Calculated properties

With r2SCAN on r2SCAN+rVV10 geometries, we obtain for one NH3 molecule in glassy As₂Se₃ (at the bottleneck of one simulation cell, centered 2.03 Å from the nearest atom of the unperturbed glass, shortest guest–host contact H···Se 2.57 Å) (remark: not checked against measurements; a learned potential made the glass; a lower path may be missing) a barrier to permeation (highest point of the easiest path through the glass, relative to the free gas) of 0.68 eV and a barrier to diffusion (highest point of the easiest path through the glass, relative to the lowest site) of 1.17 eV.
Calculations on cyclo[CH(O)CHCHCH₂CHCH](ads) + O(ads) → cyclo[CH(O)CHCHCHCHCH](ads) + OH(ads) on Ir(100) with optB88-vdW//rev-vdW-DF2 (remark: the same calculation in rev-vdW-DF2 missed its lab check) yield an activation barrier from the separately adsorbed reactants of 1.01 eV.
Calculations on P on Si's site next to P on Si's site in alpha-quartz SiO2 (space group P3221) (net spin 1 μB at charge -1 and 0 μB at charge -2, in a metastable form at charge -2) with DFT-HSE06 (remark: one charge is never the lowest (negative U); it has rearranged away from the named sites) yield a mass-weighted displacement ΔQ between the charge states (-1/-2) of 9.10 amu^½ Å and a largest displacement of an atom between the charge states (-1/-2) of 0.99 Å.
With optB88-vdW//rev-vdW-DF2, we obtain for the reaction MoOCl4(g) + Si3H8(g) → MoSi2(s) + SiCl4(g) + 3 H2(g) + H2O(g) (remark: this method missed its lab check, putting depositions too far uphill) an electronic reaction energy of -3.67 eV, a reaction free energy with each gas at 1 bar (200 °C) of -4.93 eV, a reaction free energy with each gas at 1 bar (300 °C) of -5.20 eV and a reaction free energy with each gas at 1 bar (400 °C) of -5.46 eV.
Calculations on an intermediate species in the vapor-phase oxidative addition Ru(CH₂CHCHCH₂)(CO)₂ + CH₄ → RuH(CH₂CHCHCH₂)(CH₃)(CO)₂ (singlet state, after bond formation but before bond cleavage) with r2SCAN-D4//ωB97X-D3(BJ) (remark: not checked against measurements) yield an enthalpy at 298 K relative to the separated reactants of -24.1 kJ/mol.
Calculations on the band of the N-H stretch of weakly hydrogen-bonded NH bonded to three Ga (one mode per cell) at the reacting site after the step N-H* + HfCl4 → N-HfCl3* + HCl on GaN(10-10) with all Ga on-top sites singly occupied by NH₂ and all N on-top sites by H (supercell cross-section 1.0 nm²) with r2SCAN+rVV10 (remark: the product may have lower forms; rough for a hydrogen-bonded group) yield an anharmonic wavenumber (Morse estimate) of 3179 cm-1.
Calculations on the bond-breaking step SiCl₃OCH(CH₃)₂* → CH₃CH(CH₃)O* + SiCl₃* on C54-TiSi₂(131) (a < b < c) terminated in Si/Ti with harmonic transition-state theory on r2SCAN+rVV10//rev-vdW-DF2 (remark: the same calculation in rev-vdW-DF2 missed its lab check on barriers; the path may rise further; a lower path, on which other bonds change too, may exist; only an estimate, as no saddle converged; further bonds break past the saddle) yield a log10 of the forward rate constant in s⁻¹ (200 °C) of 1.7, a log10 of the forward rate constant in s⁻¹ (300 °C) of 3.4, a log10 of the forward rate constant in s⁻¹ (400 °C) of 4.6, a log10 of the backward rate constant in s⁻¹ (300 °C, per site at unit coverages) of -11.7 and a log10 of the reaction probability per collision from the gas (300 °C) of -3.9.
Calculations on the decomposition of surface-bound SiBrCH₃ to surface-bound SiCH₃ and Br on Si-terminated ZrSi₂(021) (c < a < b) with r2SCAN+rVV10//rev-vdW-DF2 (remark: not checked against measurements) yield a reaction energy (each species adsorbed separately) of -0.86 eV.
Calculations on Hf on Ti's site in TiN (space group Fm-3m) with PBEsol on r2SCAN geometries (remark: not checked against measurements) yield a solution energy (against bulk Hf and bulk Ti) of 0.42 eV.
With PBE0-D3(BJ)/SMD//B3LYP-D4 with no outer waters, we obtain for the ligand exchange reaction [Rh(H₂O)₆]³⁺ + C₆H₄N₃⁻ → [Rh(C₆H₅N₃)(OH)(H₂O)₄]²⁺ + H₂O in water (ligand, in any protonation state: benzotriazole) (remark: the same calculation in ωB97M-V/SMD missed its lab check; the method's mean absolute error on like measurements is 10.0 log units) a log10 of the binding constant at 25 °C of 25.2.
Calculations on HfO₂, o-phase, Pbca, antipolar (pinned to the (101) surface mesh of the polar phase at +3% biaxial strain, own lowest-energy film orientation) with HSE06 on r2SCAN+rVV10 geometries (remark: not checked against measurements) yield an energy relative to the polar Pca21 film of 3.6 meV per formula unit.
With r2SCAN-D4/SMD//B3LYP-D4, we obtain for the aqueous scission of the indium–oxygen bond in In(OH)F(H₂O)-OIn(OH)₂(H₂O) (a molecular model for In₂O₃) by HF in the presence of H₃O⁺ (via initial addition of the incoming ligand to the metal, 1 M etchant as a preformed complex, 3 added explicit waters) (remark: this method missed its lab check; a structure keeps a stray imaginary mode; the metal has fewer neighbors than in many solids, so may react far more easily than its film; the metal may hold too few waters; ωB97M-V's barriers on metals are below measured ones; forms with a further bridge, which can be much lower, were left out) a Gibbs energy barrier at 25 °C (largest rise from the reactants or any minimum reached first) of 49.8 kJ/mol and a log10 of the Eyring rate per bond in s⁻¹ (25 °C, 1 mol/L of preassociated etchant) of 4.1.
Calculations on the band of the bend of SH bonded to Ge (the higher in wavenumber of 2 such; one mode per cell) at the reacting site before the step S-H* + HfCl4 → S-HfCl3* + HCl on Ge(100)-(2×1) surface made up of H–Ge–Ge–SH dimers with all SH groups on one side of the row (supercell cross-section 1.3 nm²) with r2SCAN+rVV10 (remark: not checked against measurements) yield an infrared intensity (per cell, field normal to the surface) of 0.3 km/mol.
Calculations on a defect pair of substitutional Ca on the Al site and substitutional Si on the Al site in alpha-alumina (charge -1, spin 1/2, about C1 symmetry, nucleus: O with 3 Al at 1.80 to 1.94 Å, 2.36 Å from the atom with the most spin) with DFT-HSE06 (remark: this charge is never the stable one) yield a net p spin on the atom (in its PAW sphere) of 0.053 electrons.
With DFT-r2SCAN, we obtain for a Zn atom (bonded to 4 O; 1.92 Å from the defect) at an O vacancy (charge 0; the missing O was bonded to 2 In and 2 Zn; nearest metals In at 1.7 Å, Zn at 1.9 Å, Zn at 2.1 Å, In at 2.9 Å and Zn at 3.2 Å) in amorphous ternary oxide containing indium and zinc in a mole ratio of 1 to 5 (remark: not checked against measurements; a learned potential made the glass; it may ionize in a larger cell; with the core hole its sign may differ) an initial-state Zn 1s binding-energy shift (relative to its element's mean in the defect-free film) of 0.24 eV and an initial-state Zn 1s binding-energy shift (relative to the same atom without the defect) of 0.39 eV.
With DFT-HSE06, we obtain for substitutional F on the O site in wurtzite beryllium oxide (space group P6₃mc) (spin magnetic moments of 0 and 1 μB in charge states +1 and 0, respectively) (remark: one charge is never the lowest (negative U); such energies were too low in their lab check) a vertical photoionization energy (electron release from charge 0) of 4.01 eV and a vertical emission energy if radiative (hole capture at charge 0) of 5.55 eV.
With PBE0-D3(BJ)//ωB97X-D3(BJ), we obtain for gaseous AlMe2(NC4H8) (name: dimethyl(pyrrolidino)aluminium) a vertical ionization energy of 7.89 eV.
Calculations on Pd on Ga's site in CuAu-I ordered InGaAs2 (space group P-4m2) (net spin 1 μB at charge 0 and 0 μB at charge -1) with r2SCAN + one-dimensional multiphonon theory with HSE06 coupling (remark: one charge would lose its carrier to a band; from an extrapolated curve; such values missed their lab check badly, and real capture can be far faster) yield a direct multiphonon capture cross-section at 300 K (hole capture at charge -1) of 1.5e-14 cm².
With DD-PBE0 on HSE06 geometries, we obtain for substitutional Ni on the Zr site in m-zirconia (charge +1, spin 1/2, about C1 symmetry, nucleus: Ni with 6 O at 1.84 to 2.05 Å, part of the defect, 1.93 Å from the atom with the most spin) (remark: a lower, rearranged state exists) a net spin on the atom (in its Voronoi cell) of -0.034 electrons.
With DFT-r2SCAN, we obtain for substitutional Ag on the Ti site in tetragonal strontium titanate (spin magnetic moments of 0 and 1 μB in charge states +1 and 0, respectively) (remark: the same atoms are lower as another defect; one charge is never the lowest (negative U); the carrier changes its orbital on the way; depends on the cell's size; may include a distortion of the host itself; such barriers missed their lab check, and real ones can be far lower) a Marcus capture barrier (electron capture at charge +1) of 0.22 eV, a classical capture barrier from the configuration-coordinate curves (hole capture at charge 0) of 0.02 eV and a Marcus capture barrier (hole capture at charge 0) of 0.03 eV.
Calculations on tetragonal (P42/nmc) HfO2 with Al on 12.5% of the cation sites and W on 6.25% of the cation sites (stress-free, one quasi-random Hf26Al4W2O64 cell) with r2SCAN+rVV10 (remark: the tetragonal cell is distorted, and is tetragonal only on average) yield a mean Bader charge of Al of 2.59 e, a mean Bader charge of Hf of 2.73 e, a mean Bader charge of W of 3.13 e and a mean Bader charge of O of -1.37 e.
Calculations on an N atom (bonded to 2 C, and to Ti of the surface) of intact adsorbed pyridine on bare (101) surface of anatase TiO₂ (at a coverage of 0.86/nm²) with HSE06 ΔSCF on r2SCAN+rVV10 geometries (remark: not checked against measurements) yield a core-level N 1s binding-energy shift (relative to N bonded to 2 C in gaseous pyridine) of 0.63 eV.
Calculations on a Hf atom (bonded to 5 O at 1.93 to 2.19 Å and 1 H at 2.32 Å; bonded to the added H; 1.4 Å into the amorphous HfO2 from the interface) at an O vacancy with added H (charge +1; at the interface) in a stack of amorphous SiO₂ with an amorphous HfO₂ overlayer with DFT-HSE06 (remark: one small model of the interface) yield an intrinsic-atomic-orbital (IAO) charge of Hf (ground state) of 1.53 e.
With r2SCAN+rVV10, we obtain for the reaction Si-O + HCl → Si-Cl + H-O of one molecule with one Si-O bond in amorphous SiOCN with 11% H (modelled as Si40O40N18C10H14) (at one 1.66 Å bond picked as typical, with the attacked Si bonded to 2 O, 1 N and 1 C, and the leaving O to 2 Si at an angle of 120° to the bond) (remark: this method missed its lab check on reaction energies; the glass is a bond-switching model) a free energy of reaction (each gas at 1 bar, 25 °C) of 2.59 eV, a free energy of reaction (each gas at 1 bar, 400 °C) of 3.15 eV and a free energy of reaction (each gas at 1 bar, 900 °C) of 3.87 eV.
Calculations on interstitial S diffusion in trinickel silicide (Ni₃Si) (space group Pm-3m) with RPBE + harmonic transition-state theory on rescaled r2SCAN geometries and vibrations (remark: not checked against measurements; the small cell strains the interstitial, raising its energy; the small cell strains the saddle, raising its energy; one hop wasn't confirmed by a DFT saddle, so a barrier may be higher; most of the impurity would be trapped at vacancies, so a measured diffusivity would be lower) yield a log10 of the diffusivity in m²/s (100 °C) of -12.3, a log10 of the diffusivity in m²/s (400 °C) of -9.9, a log10 of the diffusivity in m²/s (800 °C) of -8.8, an activation energy of diffusion (Arrhenius slope at 400 °C) of 0.38 eV and a log10 of the diffusion prefactor D0 in m²/s (400 °C) of -7.0.
With ωB97M-V//ωB97X-D3(BJ), we obtain for the product complex of the gas-phase silylation Cu(dmap)2 + Si2H6 → Cu(SiH3)(dmap) + SiH3OCH(CH2N(CH3)2)(CH3) (doublet; dmap: 1-dimethylamino-2-propoxide) (remark: not checked against measurements) an enthalpy at 298 K relative to the separated reactants of -73.8 kJ/mol.
Calculations on the reactant complex of the gas-phase protolysis Cu(dmap)2 + HCOOH → Cu(HCOO)(dmap) + Hdmap (doublet; Hdmap: 1-dimethylamino-2-propanol, dmap: 1-dimethylamino-2-propoxide) with r2SCAN-D4//ωB97X-D3(BJ) (remark: not checked against measurements) yield an enthalpy at 298 K relative to the separated reactants of -73.1 kJ/mol.
Calculations on Si3Ge (P-4m2) with C on 0.521% of the Si sites (1.9×10²⁰ cm⁻³) (ordered alloy, periodic array of neutral dopants, site beside 4 Si, at the undoped r2SCAN lattice, site symmetry -42m, no spin-orbit coupling) with LAK on r2SCAN geometries (remark: not checked against measurements; another form is close in energy, and other methods may prefer it) yield a dopant scattering potential for electrons (rms matrix element times cell volume, between states 0.40 Å⁻¹ apart and 0.20 eV from the band edge) of 28 eV Å³.
Calculations on a defect pair of substitutional Mo on the In site and substitutional N on the O site in c-indium oxide (charge +1, spin 1/2, on the In site with 6 O at a mean 2.19 Å, about C1 symmetry, nucleus: N with 1 Mo at 1.76 Å and 3 In at 2.25 to 2.46 Å, part of the defect, 1.76 Å from the atom with the most spin) with DD-PBE0 on HSE06 geometries yield an isotropic ¹⁴N hyperfine coupling a of -5.12 MHz, an axial ¹⁴N hyperfine coupling b (A∥ = a + 2b) of 1.97 MHz, a quadrupole coupling eQVzz/h of ¹⁴N of -1.55 MHz and a net spin on the atom (in its Voronoi cell) of -0.062 electrons.
Calculations on the gas-phase silylation HfF4 + Si2Cl6 → Hf(SiCl3)F3 + SiCl3F with CCSD(T)//ωB97X-D3(BJ) (remark: not checked against measurements; an atom bridges the metal and another atom in the product) yield a reaction enthalpy at 298 K of 70.8 kJ/mol.
With DD-PBE0 on HSE06 geometries, we obtain for Ca on Y's site next to Si on Y's site in cubic Y2O3 (space group Ia-3) (charge -1, spin 1/2, on the Y site with 6 O at a mean 2.28 Å and the Y site with 6 O at a mean 2.28 Å, about C1 symmetry, nucleus: Ca with 6 O at 2.27 to 2.71 Å, part of the defect, 6.62 Å from the atom with the most spin) (remark: this charge is never the stable one) a quadrupole coupling eQVzz/h of ⁴³Ca of 3.96 MHz and a net spin on the atom (in its Voronoi cell) of 0.000 electrons.
With LAK on r2SCAN geometries, we obtain for an O atom (bonded to 1 In and 2 Ga; 2.54 Å from the defect) at interstitial H (charge -1; as H on metal; nearest metals Ga at 1.6 Å, Ga at 2.2 Å, Ga at 2.6 Å, In at 2.8 Å and Ga at 3.1 Å) in amorphous In-Ga oxide (In:Ga = 1:2) (remark: such values missed their lab check; a learned potential made the glass; usually not the lowest form at this charge) a quadrupole coupling C_Q of ¹⁷O of 5.22 MHz.